First-principles data

1. MoP (molybdenum phosphide) (space group P-6m2), B_i migration, at the highest-energy saddle point for 3D diffusion, B coordinated by 2 P and 2 Mo: r²SCAN Bader charge of B -0.12 e, Bader volume of B 7.0 Å³
2. 4H-silicon carbide, Be–B complex (Be_Si–B_C), 4H polytype, charge -1, on the C site with 4 Si at 1.89 Å and the Si site with 4 C at 1.89 to 1.90 Å, atom: B with 3 Si at 1.92 Å and 1 Be at 2.49 Å, part of the defect: r²SCAN Bader charge of B (ground state) -1.88 e
3. hexagonal boron nitride, vacancy–C complex (Vac_N–C_B), at the experimental lattice parameters, charge state -2: r²SCAN Bader charge of B (one atom 2.5 Å from the defect's centre, the lower in value of 2 sorts there) 2.17 e, Bader charge of B (one atom 2.5 Å from the defect's centre, the higher in value of 2 sorts there) 2.24 e, Bader charge of N (one atom 2.7 Å from the defect's centre) -2.22 e, Bader charge of N (one atom 2.9 Å from the defect's centre) -2.20 e, Bader charge of B (one atom 3.0 Å from the defect's centre) 2.08 e, Bader charge of B (one atom 3.2 Å from the defect's centre) 2.19 e
4. additional boron atom in the amorphous Ru70Ta30 matrix, largest interstitial voids as initial sites, relaxed, arithmetic mean over sites: r²SCAN (remark: a learned potential made the glass) Bader charge of B (at rest) -0.43 e, Bader volume of B (at rest) 8.0 Å³, magnetic moment of B (at rest) 0 μB, distance from B to its nearest atom (at rest) 2.08 Å